Calculated properties

- hexagonal lanthanum oxide [#164], defect pair of the H interstitial and an Al-on-La substitution, charge -1, Cs symmetry, local vibrational mode: the 6th highest of 7, mostly of atoms other than the defect's H and Al: r²SCAN (remark: its lab check passed, but had no case like this) harmonic frequency 661 1/cm